DFT results

Within HSE06 hybrid DFT, BeZnPb2Sb3P in P1 is found to have a calculated bandgap energy of 0.00 eV.

ordered Mg0.5Zn0.5Se in Pmn21 was studied in GGA-PBEsol, where its formation energy from the elements equals -0.88 eV atom⁻¹.